Calculations on AbC AcB-stacked antiparallel bilayer SnSe2 (ε_biaxial = -2%, registry given bottom first, anions in caps) with optB86b-vdW (remark: not checked against measurements) yield a change in electrostatic potential from the bottom vacuum to the top vacuum of 23.9 mV, an ω_shear (rigid layers) of 17.1 cm-1, a layer-breathing mode (LBM) frequency for rigid layers of 26.6 cm-1 and a ⟨φ⟩_top − ⟨φ⟩_bottom (layer averages of the electrostatic potential at the atoms) of 28.9 mV.